DFT results

compound  space group  system  functional  remark  result
La5Ge2Te  Fmmm  neutral Ge vacancy (site 1 of 2), 32-atom cell  TM  -  density of states within about 0.4 eV of the Fermi energy 1.201 states/eV per atom
Mo1 Nb1 Si2 Ti4  Pm  -  EV93  -  density of states within about 0.4 eV of the Fermi energy 1.219 states/eV per atom
ordered Sn0.4Ge0.6  Cm  manganese-for-tin substitution (next to 3 Ge and 1 Sn), 1 in 12  HSE06 hybrid DFT  -  density of states within about 0.4 eV of the Fermi energy 0.162 states/eV per atom; spin polarisation near the Fermi level 26.48 %; total spin moment ms of the cell 3.989 μB; maximum local spin moment 4.315 μB
HfTa2Nb3C6  P3m1  neutral Ta vacancy (site 2 of 2), 48-atom cell  HISS  -  density of states within about 0.4 eV of the Fermi energy 0.235 states/eV per atom
Al2 Pt3 Sc1  P6_3/mmc  -  DFT-LDA  -  density of states within about 0.4 eV of the Fermi energy 0.308 states/eV per atom
C7 Ta5 Ti1 W1  R3m  -  vdW-DF-cx  -  density of states within about 0.4 eV of the Fermi energy 0.333 states/eV per atom
Cu1 Hf4 Zn1  P4/mmm  platinum-for-copper substitution, 1 in 4  vdW-DF-cx  -  density of states within about 0.4 eV of the Fermi energy 0.676 states/eV per atom
Au4 Mn2 Pd3  C2/m  -  r2SCAN+rVV10  not the ground state  density of states within about 0.4 eV of the Fermi energy 0.370 states/eV per atom; spin polarisation near the Fermi level -21.26 %; maximum local spin moment 4.321 μB